First-principles data

| Compound | Symmetry | Method | ΔEf [eV/atom] |
|---|---|---|---|
| CsZnScTe3 | Cmcm | DFT (r2SCAN) | -1.21 |
| PdZr5Mo12O48 | P-3 | r2SCAN+rVV10 | -2.37 |
| Cs7Rb2Ag3As2I6 | R-3m | r2SCAN+rVV10 | -1.23 |
| La4Mg6IrSn6 | Im-3m | DFT (r2SCAN) | -0.56 |
| Be4TeSe3 | P3m1 | r2SCAN+rVV10 | -0.78 |
| Al31Ge2Sb15As16 | P1 | HSEsol | -0.39 |
| Bi4Te3Se3 | R3m | HSE06+D3 | -0.35 |
| BaMgCu | P4/nmm | DFT (r2SCAN) | -0.01 |